Calculated properties

| Formula | Symmetry | System | Functional | Remark | Result |
|---|---|---|---|---|---|
| Tl2SiS3 | P-1 | P on Si's site | DFT-HSE06 | - | (+/−) transition level above the valence band 1.56 eV; (+/−) transition level below the conduction band 1.08 eV |
| DyAl3Cl12 | P3112 | Zr on Dy's site | DFT-HSE06 | 4f levels left out | (+/0) donor level above the valence band 2.48 eV; (+/0) donor level below the conduction band 3.22 eV; (0/−) acceptor level above the valence band 4.90 eV; (0/−) acceptor level below the conduction band 0.80 eV |
| Ba2BiSbO6 | R-3 | Sn on Bi's site | DFT-HSE06 | - | (+/−) transition level above the valence band 2.14 eV; (+/−) transition level below the conduction band 0.73 eV |
| PoO2 | Fm-3m | Ta on Po's site | DFT-HSE06 | - | (+/0) donor level above the valence band 2.58 eV; (+/0) donor level below the conduction band 0.00 eV |
| TlDySe2 | R-3m | Pb replacing Tl | r2SCAN+rVV10 with HSE06 band edges | further charges may be stable; 4f levels left out | (+/0) donor level above the valence band 1.21 eV; (+/0) donor level below the conduction band 0.49 eV |
| Zn3BeSe4 | I-42m | Zn vacancy, 2a (0, 0, 0) | DFT-HSE06 | - | (−/2−) double acceptor level above the valence band 0.85 eV; (−/2−) double acceptor level below the conduction band 2.12 eV |
| disilicon dinitride oxide | Cmc21 | Si vacancy | DFT-HSE06 | the host may rearrange around v_Si(-2); v_Si can rearrange into a lower defect | (0/2−) transition level above the valence band 2.66 eV; (0/2−) transition level below the conduction band 3.95 eV |
| zirconium trisulphide | Cmcm | As replacing S, 8g (0.2, 0.91, 0.25) | DD-RSH-CAM | - | (0/−) acceptor level above the valence band 1.40 eV; (0/−) acceptor level below the conduction band 0.70 eV |